{"compound": "bixbyite indium oxide", "space_group": "Ia-3", "system": "H interstitial defect (H_i), q = +1, point group C1", "method": "DFT-r2SCAN", "hydrogen–oxygen bond distance in the defect center [angstrom]": 0.988, "H···O distance from the defect H atom to the nearest acceptor it points toward [angstrom]": 1.783, "total spin moment m_spin [μ_B]": 0}
{"compound": "zinc oxide", "system": "substitutional Ag on the Zn site neighboring a H interstitial defect (Ag_Zn–H_i), charge state 0, Cs symmetry", "method": "HSE06 at r2SCAN's lattice", "hydrogen–oxygen bond distance in the defect center [angstrom]": 0.972}
{"compound": "zircon-type hafnium silicate", "system": "Si monovacancy neighboring a H interstitial defect (V_Si–H_i), net charge -3, C1 with pseudo-Cs symmetry", "method": "DFT-r2SCAN", "hydrogen–oxygen bond distance in the defect center [angstrom]": 0.982, "H···O distance from the defect H atom to the nearest acceptor it points toward [angstrom]": 2.01, "total spin moment m_spin [μ_B]": 0}
{"compound": "monoclinic zirconia", "system": "substitutional Si on the Zr site neighboring a H interstitial defect (Si_Zr–H_i), q = +1, point group C1", "method": "PBEsol at r2SCAN's lattice", "hydrogen–oxygen bond distance in the defect center [angstrom]": 1.007, "H···O distance from the defect H atom to the nearest acceptor it points toward [angstrom]": 1.685, "interatomic distance d_Si–O from the defect Si, averaged over 4 adjacent O atoms [angstrom]": 1.663}
{"compound": "β-gallium oxide", "system": "Ga monovacancy neighboring a H interstitial defect (V_Ga–H_i), -1 charge state, 4-fold coordinated Ga site, Cs symmetry", "method": "RPBE at r2SCAN's lattice", "hydrogen–oxygen bond distance in the defect center [angstrom]": 0.981, "H···O distance from the defect H atom to the nearest acceptor it points toward [angstrom]": 2.112}
{"compound": "CaF2", "space_group": "Fm-3m", "system": "O on F's site next to interstitial H, charge 0, C3v symmetry", "method": "RPBE at r2SCAN's lattice", "hydrogen–oxygen bond distance in the defect center [angstrom]": 0.968, "H···F distance from the defect H atom to the nearest acceptor it points toward [angstrom]": 2.304}
{"compound": "HZO", "space_group": "Pc", "system": "substitutional La on the Hf site neighboring a H interstitial defect (La_Hf–H_i), polar orthorhombic phase, alternating Hf and Zr (001) layers, charge state 0, C1 symmetry", "method": "PBEsol at r2SCAN's lattice", "hydrogen–oxygen bond distance in the defect center [angstrom]": 0.992, "H···O distance from the defect H atom to the nearest acceptor it points toward [angstrom]": 1.862}
{"compound": "sapphire (alumina)", "system": "Al monovacancy neighboring a H interstitial defect (V_Al–H_i), q = -2, point group C1", "method": "DFT-r2SCAN", "hydrogen–oxygen bond distance in the defect center [angstrom]": 0.987, "H···O distance from the defect H atom to the nearest acceptor it points toward [angstrom]": 2.14, "total spin moment m_spin [μ_B]": 0}